First-principles data

HSE06 at r2SCAN's lattice run on o-HfO2 (Pca21), nearest-neighbor Al_Hf–Si_Hf pair, charge -3, C1 symmetry finished: average distance between the defect Si atom and 3 neighboring O atoms = 1.700 angstrom, length of the shortest Al–O bond at the defect center = 1.805 angstrom